First-principles data

With HISS, we obtain for In_i point defect near the interface of a-Al₂O₃ on a-InGaZn₄O₇ (4.5 Å into the amorphous Al2O3 from interface 2, bonded to 6 O at charge +3, bonded to 1 Al + 1 O at charge +1) (remark: one site in one model; shallow levels aren't counted) a stable charge q between the valence and conduction band edges of a-InGaZn₄O₇ of 3 e.